First-principles data

TeO2Br2 in P4/mmm, No. 123; LDA; D(E) averaged from about 0.2 eV below to about 0.2 eV above E_F: 0.604 states/eV per atom
B4NPAs2 in P-4m2; r2SCAN; photon energy at which the absorption coefficient reaches 10 μm⁻¹: 3.789 eV; 589 nm reflectivity: 26.06 %; 589 nm refractive index: 3.081; optical extinction coefficient at a wavelength of 589 nm: 0.119; 193 nm refractive index: 4.191; optical extinction coefficient at a wavelength of 193 nm: 2.609